Calculated properties

At the r2SCAN+rVV10 level, a RbCl2F(110) slab (space group P4/mmm, No. 123) (8.4 Å thick film) shows a surface energy of 0.2 J/m².